compound, symmetry, system, theory, result, measured
GaNiLa₂, Amm2, -, r2SCAN+rVV10, density 6.84 g/cm³; energy above competing phases 54 meV/atom; cohesive energy 4.53 eV/atom; states at Fermi level 0.97 per eV per atom, -
Zr₄C₃N, R-3m, -, r2SCAN, density 6.70 g/cm³; energy above competing phases 7 meV/atom; cohesive energy 7.57 eV/atom; states at Fermi level 0.14 per eV per atom, -
NiYC, P4₂/mmc, -, r2SCAN, density 5.85 g/cm³; energy above competing phases -36 meV/atom; cohesive energy 5.94 eV/atom; states at Fermi level 0.36 per eV per atom, -
Co₅Fe₃, Cmmm, -, OFR2, density 8.74 g/cm³; states at Fermi level 0.76 per eV per atom, -
Ru₃Mn, P6₃/mmc, -, r2SCAN, density 11.03 g/cm³; energy above competing phases 35 meV/atom; cohesive energy 5.56 eV/atom; states at Fermi level 0.71 per eV per atom, -
ScAsTe, Pnma, -, r2SCAN, density 6.09 g/cm³; energy above competing phases 53 meV/atom; cohesive energy 4.16 eV/atom, -
NiTaTe₂, Pmna, -, r2SCAN+rVV10, density 9.07 g/cm³; energy above competing phases -4 meV/atom; cohesive energy 4.98 eV/atom; states at Fermi level 0.41 per eV per atom, -
hexagonal GaInO₃, -, -, r2SCAN, density 6.71 g/cm³; cohesive energy 4.72 eV/atom, -
delafossite TaCuN₂, -, -, r2SCAN, density 9.14 g/cm³; energy above competing phases 147 meV/atom; cohesive energy 6.04 eV/atom, -
NaRhS₂O₈, C2/m, -, r2SCAN+rVV10, density 3.74 g/cm³; energy above competing phases -18 meV/atom; cohesive energy 4.49 eV/atom, -
Ga₂Mn, P4/mmm, -, r2SCAN, density 6.71 g/cm³; energy above competing phases 25 meV/atom; cohesive energy 3.13 eV/atom; states at Fermi level 0.38 per eV per atom, -
pentlandite-type Co₉Se₈, -, -, r2SCAN, density 6.82 g/cm³; cohesive energy 3.89 eV/atom; states at Fermi level 0.53 per eV per atom, -
GaTi₃C₂, P6₃/mmc, -, r2SCAN, density 5.26 g/cm³; energy above competing phases -9 meV/atom; cohesive energy 6.27 eV/atom; states at Fermi level 0.28 per eV per atom, -
CdCu₂SiTe₂S₂, C2, -, r2SCAN+rVV10, density 5.32 g/cm³; energy above competing phases 54 meV/atom; cohesive energy 3.57 eV/atom, -
VZnP₂S₆, C2, -, r2SCAN+rVV10, density 3.13 g/cm³; energy above competing phases 15 meV/atom; cohesive energy 3.86 eV/atom, -
Re₂VO₉, P4/ncc, -, r2SCAN+rVV10, density 6.02 g/cm³; energy above competing phases 17 meV/atom; cohesive energy 5.80 eV/atom, -
Ga3SiCN3, Pmn21, -, r2SCAN, density 5.47 g/cm³; energy above competing phases 70 meV/atom; cohesive energy 4.97 eV/atom, -
In₂BeS₄, I-42m, -, r2SCAN, density 3.81 g/cm³; energy above competing phases 19 meV/atom; cohesive energy 3.79 eV/atom, -
V₂Ba₃O₇, I4/mmm, -, r2SCAN, density 6.29 g/cm³; energy above competing phases 56 meV/atom; cohesive energy 5.90 eV/atom, -
SrMg2H6, P4/mmm, -, r2SCAN+rVV10, density 2.09 g/cm³; energy above competing phases 6 meV/atom; cohesive energy 2.60 eV/atom, -
Sr2MgWO6, Fm-3m, no spin, r2SCAN, density 6.44 g/cm³; cohesive energy 6.04 eV/atom, -
C₁₄H₉N₂Cl, P2₁, -, r2SCAN+D4, density 1.50 g/cm³; energy above competing phases 262 meV/atom, -
Mn₃Ta₅, P4/mmm, -, r2SCAN, density 14.65 g/cm³; energy above competing phases 13 meV/atom; cohesive energy 6.27 eV/atom; states at Fermi level 0.30 per eV per atom, -
MnTi3Se6, R-3, -, r2SCAN, density 5.28 g/cm³; energy above competing phases 1 meV/atom; cohesive energy 4.51 eV/atom, -
NiAs-type NbS, P63/mmc, -, r2SCAN, density 6.65 g/cm³; energy above competing phases 79 meV/atom; cohesive energy 5.77 eV/atom; states at Fermi level 0.68 per eV per atom, -
RhSbS, P2₁3, -, r2SCAN+rVV10, density 7.71 g/cm³; energy above competing phases -135 meV/atom; cohesive energy 4.59 eV/atom, "density = 7.79 g/cm³ (pyrite type, 298 K, ordered, X-ray density)"
NiCoMg, Amm2, -, r2SCAN, density 6.03 g/cm³; energy above competing phases 27 meV/atom; cohesive energy 3.77 eV/atom; states at Fermi level 0.62 per eV per atom, -
CuP₄S₃Br, P-1, -, r2SCAN+rVV10, density 2.87 g/cm³; energy above competing phases -1 meV/atom; cohesive energy 3.48 eV/atom, -
C15b Ni₄MgLa, -, -, BEEF-vdW, density 7.09 g/cm³; energy above competing phases -21 meV/atom; states at Fermi level 1.00 per eV per atom, -
Co₃As₂O₈, P2₁/c, -, r2SCAN+U, density 5.16 g/cm³; energy above competing phases -22 meV/atom, "density = 5.2 g/cm³ (single crystal, X-ray density, X-ray diffraction)"
SnLiF₅, C2/c, -, r2SCAN, density 3.68 g/cm³; energy above competing phases 8 meV/atom; cohesive energy 4.17 eV/atom, -
PdNiSi₂, P2₁/m, -, r2SCAN, density 6.86 g/cm³; energy above competing phases 38 meV/atom; cohesive energy 4.99 eV/atom; states at Fermi level 0.32 per eV per atom, -